Calculated properties

[DFT-r2SCAN] ordered In0.5Ga0.5As0.25Sb0.75 in Pmm2, +2% biaxial strain in the (100) plane: calculated band gap E_g = 0.00 eV
[r2SCAN+rVV10] ordered In0.75Ga0.25As0.25P0.75 in R3m: ΔH_f = -0.35 eV atom⁻¹